[scalar-relativistic CCSD(T)] pair of neutral Cu and Y atoms in vacuum, lowest electronic state found, relative to the separate atoms (remark: not checked against measurements): interaction energy at a separation of 0.35 Å = 4936.0 eV, interaction energy at a separation of 0.4 Å = 3447.5 eV, interaction energy at a separation of 0.45 Å = 2460.4 eV, interaction energy at a separation of 0.5 Å = 1794.6 eV, interaction energy at a separation of 0.6 Å = 1014.9 eV, interaction energy at a separation of 0.7 Å = 552.0 eV
[scalar-relativistic ωB97M-V] pair of neutral S and Sc atoms in vacuum, lowest electronic state found, relative to the separate atoms (remark: not checked against measurements): interaction energy at a separation of 1 Å = 75.57 eV, interaction energy at a separation of 1.1 Å = 47.81 eV, interaction energy at a separation of 1.2 Å = 31.15 eV, interaction energy at a separation of 1.3 Å = 19.86 eV, interaction energy at a separation of 1.4 Å = 11.96 eV, interaction energy at a separation of 1.5 Å = 6.097 eV